{"formula": "ThRu2", "sg": "Fd-3m", "case": "+1% biaxial strain in the (001) plane", "xc": "WC", "remark": "doubtful: the average over energy may be far from the value at the Fermi level itself, and can even change the other way", "density of states N(E) averaged over approximately EF ± 0.2 eV [states/eV per atom]": 1.223}
{"formula": "Nb2Se3", "sg": "No. 11", "case": "-1.5% biaxial strain parallel to (001), zero out-of-plane strain", "xc": "PBE", "density of states N(E) averaged over approximately EF ± 0.2 eV [states/eV per atom]": 0.458, "strain energy [meV/atom]": 5.374, "avg. in-plane stress (+ = tension) [GPa]": -2.696}